Calculated properties

InGaZnO4 (P2/m, no. 10), O monovacancy (V_O), Ga and Zn ordered in rows, charge +1, spin 1/2, on the O site with 3 In and 1 Zn at a mean 2.12 Å, about Cs symmetry, nucleus: In with 5 O at 2.12 to 2.22 Å, 3.42 Å from the atom with the most spin, mean of 2 alike
functional: DD-PBE0 on HSE06 geometries
remark: this charge is never the stable one; the isotropic part lacks core polarization
¹¹⁵In isotropic hyperfine constant: 798 MHz
¹¹⁵In anisotropic HF coupling A_aniso (A∥ = A_iso + 2A_aniso): 25.4 MHz

c-In2O3, Mg–Sn defect pair (Mg_In–Sn_In), charge +1, spin 1/2, on the In site with 6 O at a mean 2.18 Å and the In site with 6 O at a mean 2.19 Å, about C1 symmetry, nucleus: In with 6 O at 2.11 to 2.29 Å, 2.29 Å from the atom with the most spin
functional: PBEsol on HSE06 geometries
remark: the isotropic part lacks core polarization
¹¹⁵In isotropic hyperfine constant: -61.0 MHz
¹¹⁵In anisotropic HF coupling A_aniso (A∥ = A_iso + 2A_aniso): -1.96 MHz

zincblende InP, In-site Pt (Pt_In), charge +1, spin 1, about Cs symmetry, nucleus: In with 4 P at 2.55 to 2.60 Å, 4.13 Å from the atom with the most spin, mean of 2 alike
functional: r2SCAN on HSE06 geometries
remark: the ground state is unsure; rough, as it's sensitive to the k-mesh; the isotropic part lacks core polarization; in a test radical the isotropic part was over 25% off the all-electron value
¹¹⁵In isotropic hyperfine constant: 56.9 MHz
¹¹⁵In anisotropic HF coupling A_aniso (A∥ = A_iso + 2A_aniso): 5.90 MHz